Computed values

Compound  Symmetry  System  Functional  Remark  Result  experiment
SiC  P3m1  (11-20) surface, 7.7 Å film  PBE  -  surface energy 2.6 J/m2  SiC (phase not stated): mean surface energy 2.8 J/m² (ceramic)
GaAl₅Sb₆  Pm, no. 6  neutral antimony vacancy (site 5 of 6), 24-atom host supercell  PBEsol  doubtful  net spin moment of the cell 0.040 μB; largest spin moment on one atom 0.002 μB  -
MgHgZn3S5  Cm  neutral Mg-on-Zn antisite (site 2 of 3), 30-atom cell  PBEsol  -  calculated widest gap near the Fermi level 1.028 eV; calculated gap between filled and empty levels 1.028 eV  -
BiPO4  Cmcm  (001) surface, 14.4 Å film  LDA  -  ionization energy 7.5 eV  -
InGa₂P₃  I4̄m2, no. 119  (100) facet, 7.9 Å thin film  HSE06@PBE  -  ionization energy 5.6 eV  -
β′-CuZn  -  (110) facet, 12.4 Å thin film  LDA  doubtful  density of states within about 0.2 eV of the Fermi level 0.292 states/eV per atom  -
CdInAlO4  Imma  neutral In vacancy, 28-atom cell  PBE  -  net spin moment of the cell 3 μB; largest spin moment on one atom 0.361 μB  -
Fe₂CoNi  P4/mmm, no. 123  (110) facet, 5.1 Å thin film  vdW-DF-C09  -  calculated band gap 0.0 eV  -